Calculated properties

crystal  system  method  remark  force on the bombarding species [eV/Å]  distance r from the incident particle to the nearest Si atom [Å]  vertical distance of the projectile below the host's top atom (negative above it) [Å]  projectile KE [eV]
Si(100)-2×1 fully covered by Br-Si-Si-Br dimers  one impact of a neutral 50 eV Ar atom, incident at 30° from the normal, on a line that passes 1.79 Å from Br 2.1 Å above the top and 1.40 Å from Si at the top, slab at 0 K, at the moment of the greatest force on the projectile  r²SCAN molecular dynamics  one trajectory, not a mean  64.5  1.40  -0.82  14.12